First-principles data

- α-cristobalite SiO2(101) with 4.9 Si-CH3 per nm² and adsorbed AlCl3, 0.61 intact molecules per nm²: r2SCAN+rVV10 shortest bond from adsorbate Al to surface O 1.93 Å, largest change in Al-Cl bond length on adsorption 0.055 Å
- hydroxyl-terminated α-Al$_2$O$_3$(0001), 15.3 bridging OH per nm², reaction O-H* + Ru(EtCp)2 → O-Ru(EtCp)* + EtCpH (first ligand exchange), A = 1.37 nm² per surface cell: rev-vdW-DF2//r2SCAN+rVV10 (remark: r2SCAN+rVV10 missed its lab check on barriers; includes a rearrangement after desorption) overall energy barrier including desorption (largest rise from any state to a later one) 3.50 eV
- the gas-phase reaction ZnH(SiH3) → Zn + SiH4: transition-state theory on PBE0-D3(BJ) (remark: not checked against measurements) common logarithm of the unimolecular rate coefficient in the high-pressure limit (s⁻¹), 200 °C -14.6, common logarithm of the unimolecular rate coefficient in the high-pressure limit (s⁻¹), 300 °C -9.6, common logarithm of the unimolecular rate coefficient in the high-pressure limit (s⁻¹), 400 °C -6.1
- graphite (0001) substrate, one impact of a neutral 56 eV Ar atom, incident along the normal, aimed at a point 0.1 Å from the highest C atom, on a line that passes 0.10 Å from C at the top and 1.36 Å from C at the top, slab at 0 K, depths below the host's highest atom, negative above it: r2SCAN molecular dynamics (remark: one trajectory, not a mean) instantaneous separation r between the projectile and its nearest neighbour at 31.7 fs 2.16 Å, instantaneous separation r between the projectile and its nearest neighbour at 70 fs 2.04 Å, instantaneous separation r between the projectile and its nearest neighbour at 90.1 fs 2.40 Å, instantaneous separation r between the projectile and its nearest neighbour at 104.1 fs 2.96 Å, instantaneous separation r between the projectile and its nearest neighbour at 117.2 fs 3.41 Å, instantaneous separation r between the projectile and its nearest neighbour at 130.4 fs 3.76 Å
- Si2N2O in Cmc21, vacancy of N next to interstitial H, charge -1, spin 1/2, about C1 symmetry, nucleus: H with 1 Si at 1.54 Å, part of the defect, 1.54 Å from the atom with the most spin: HSE06 hybrid DFT (remark: this charge is never the stable one) ¹H Fermi contact coupling 101 MHz, axial component b of the ¹H hyperfine tensor (with A∥ = a + 2b) -4.30 MHz, Voronoi atomic spin population ρ 0.127 electrons, l = 0 projected spin population in the atom's PAW sphere 0.026 electrons, site-projected net spin of p character (PAW sphere) 0.001 electrons
- gaseous NiCl2(NH3)⁺, doublet, cation of: amminedichloronickel: PBE0-D3(BJ)//ωB97X-D3(BJ) (remark: a ground state's spin is unsure) electronic energy of the quartet relative to the doublet -0.12 eV
- the gas-phase ion-pair formation e⁻ + WCl4Br → WCl4⁺ + Br⁻ + e⁻: r2SCAN-D4//ωB97X-D3(BJ) (remark: not checked against measurements) thermodynamic threshold energy at 0 K 6.95 eV
- wurtzite GaN in P63mc, Si on N's site, net spin 1 μB at charge +2 and 2 μB at charge +1, in a metastable form at charge +2: r2SCAN meta-GGA (remark: one charge is never the lowest (negative U); the same atoms are lower as another defect; the carrier changes its orbital on the way; from an extrapolated curve; such barriers missed their lab check, and real ones can be far lower) classical barrier to electron trapping by the defect in charge state +2, from configuration-coordinate curves 1.57 eV
- one sodium atom on an unsupported, defect-free monolayer of 1H-MoTe$_2$: HSE06+rVV10 on r2SCAN+rVV10 geometries (remark: the same calculation in r2SCAN+rVV10 missed its lab check) E$_{ads}$ at the most favorable site, referenced to the isolated atom, positive for binding 1.17 eV, E$_{TS}$ (through-sheet penetration, free atom = 0) 2.09 eV
- Al vacancy on Al/Ti-terminated L10 TiAl(101), non-reconstructed surface: RPBE (remark: the same calculation in r2SCAN missed its lab check on pure metals' adatoms; its lowest form is Ti vacancy plus Ti on Al's site; a lower path may exist; uses lower magnetic states in which it wasn't relaxed) barrier height for migration along the [010] direction 0.89 eV, diffusion activation energy parallel to [010], including the defect formation energy, for the stoichiometric crystal at 300 °C 2.25 eV, E$_m$ along [010] (from the lowest metastable state on the path) 0.82 eV, migration energy E$_m$ for motion across [010] 2.82 eV, diffusion activation energy normal to [010], including the defect formation energy, for the stoichiometric crystal at 300 °C 4.18 eV, migration barrier across [010] relative to the lowest metastable state on the path 2.75 eV
- NiAl in Pm-3m, Pt on Al's site: r2SCAN meta-GGA (remark: not checked against measurements) formation energy above that of the most favorable Pt site, at the Ni-rich extreme where the formation energy of a native defect falls to zero 0.03 eV, formation energy above that of the most favorable Pt site, at the Al-rich extreme where the formation energy of a native defect falls to zero 2.08 eV, relative formation energy of Pt (most stable site = 0) at chemical potentials midway between the two limits 1.05 eV
- reconstructed, initially clean β-Ga$_2$O$_3$(010) surface with 2.9 adsorbed H atoms per nm², surface area of 1.37 nm² per cell: r2SCAN+rVV10 (remark: a rebuilt layer, which a real surface needn't reach; from a provisional projection) mean ICOHP for H-Ga pairs where the added H binds to 1 Ga -6.34 eV, ICOBI bond index of the H–Ga bonds, averaged over added H with Ga coordination number 1 0.88